First-principles data

cubic perovskite strontium ferrate(IV), nickel dopant on an iron site (Ni(Fe)), 1 in 8 by PBEsol -> electronic density of states near the Fermi level (within about 0.4 eV) 0.229 states/eV per atom, spin polarization P close to the Fermi level -26.70 %, total spin moment per cell 25.52 μ_B, largest single-site spin moment (m_max) 2.724 μ_B
Ca2Pd6Sb3 (space group P-62m) by OFR2 -> electronic density of states near the Fermi level (within about 0.4 eV) 0.387 states/eV per atom
Mg6Pd5Sn (space group Immm) by r2SCAN -> electronic density of states near the Fermi level (within about 0.4 eV) 0.316 states/eV per atom
Ta3NbMn2Ru6 (space group I4mm) by MS-PBEl -> electronic density of states near the Fermi level (within about 0.4 eV) 0.531 states/eV per atom, spin polarization P close to the Fermi level 11.18 %, largest single-site spin moment (m_max) 3.848 μ_B
Hf2ZrVS8 (space group P2/m), nitrogen dopant on a sulfur site (N(S)) (next to 2 Hf and 1 V), 1 in 16 by r2SCAN+D3(BJ) -> electronic density of states near the Fermi level (within about 0.4 eV) 0.112 states/eV per atom, spin polarization P close to the Fermi level 63.10 %, total spin moment per cell 1 μ_B, largest single-site spin moment (m_max) 1.072 μ_B
Ta4Nb2VC7 (space group R3m), silicon dopant on a carbon site (Si(C)) (site 6 of 7), 14.3% Si by rev-vdW-DF2 -> electronic density of states near the Fermi level (within about 0.4 eV) 0.463 states/eV per atom
W2Mo7Pt3 (space group Pm) by r2SCAN -> electronic density of states near the Fermi level (within about 0.4 eV) 0.788 states/eV per atom
UNi2Si2 (space group Fmmm), gallium dopant on a silicon site (Ga(Si)), 1 in 12 by r2SCAN -> electronic density of states near the Fermi level (within about 0.4 eV) 0.684 states/eV per atom, spin polarization P close to the Fermi level -0.27 %, total spin moment per cell 0.205 μ_B, largest single-site spin moment (m_max) 2.197 μ_B